Q: What does GGA-PBE give for Al1 Mn2 Zn1 (P4/mmm)?
A: The net magnetic moment μ is 1.3 Bohr magnetons per atom.

Q: What does BLYP+U give for cubic rubidium manganese fluoride (-3% biaxial strain in the (001) plane)?
A: The net magnetic moment μ is 0.0 Bohr magnetons per atom.

Task: estimate the GGA-PBE result for A15 vanadium-gallium (+2% biaxial strain in the (001) plane).
Answer: net magnetic moment μ 0.0 Bohr magnetons per atom

Task: estimate the GGA-PBE result for Co (Fd-3m).
Answer: net magnetic moment μ 1.7 Bohr magnetons per atom
Measurements on Co (close-packed) find a saturation moment per atom of 1.7 μB.

Q: What does GGA-PBE give for Eu1 Se1 Sr1 Te1 (R3m)?
A: The net magnetic moment μ is 1.7 Bohr magnetons per atom.

Q: What does HSE give for Al1 Ba4 Fe1 Nb2 O12 (Amm2) (+1.5% uniaxial strain along [010])?
A: The net magnetic moment μ is 0.2 Bohr magnetons per atom.

Task: estimate the r²SCAN result for Fe1 Na1 O4 Rb4 (Pmmn).
Answer: net magnetic moment μ 0.5 Bohr magnetons per atom

Q: What does r²SCAN give for RhCoAu2 (C2/m) (on the lattice of RhCoPt2)?
A: The net magnetic moment μ is 0.7 Bohr magnetons per atom.